Simulation summary

According to r2SCAN meta-GGA, Rb2LiPO4 (Cmc21) has a formation energy of -2.5 eV per atom.
According to HSE06 hybrid DFT, the lead hafnium oxide Pb3Hf2O7 (Fmm2) has a calculated band gap of 3.6 eV.
At the PBEsol, harmonic level, the zirconium iridium beryllium phosphide Zr3Ir3BeP2 (P-62m) shows a lowest optical phonon at Γ (negative if imaginary) by PBEsol of 85 cm⁻¹, a highest phonon at Γ without the LO shift by PBEsol of 493 cm⁻¹, a lowest phonon among the waves that double the cell (negative if imaginary) by PBEsol of 73 cm⁻¹, a most imaginary phonon (negative, or 0 if there is none) by PBEsol of 0 cm⁻¹, a top of the phonon spectrum by PBEsol of 495 cm⁻¹ and a mean phonon frequency by PBEsol of 228 cm⁻¹.
At the r2SCAN meta-GGA level, BaRh3Cd2 intermetallic (P6/mmm) shows a volume of 20 Å³ per atom.